Calculated properties

* elemental silicon-I, V(Si)-B(Si), global-minimum configuration found for each charge state: hybrid DFT (HSE06) (remark: it may have changed its form; a charge isn't stable at this strain) thermodynamic transition level +1/0 above the valence band edge for -2% biaxial strain on (001), in the most stable defect orientation -0.021 eV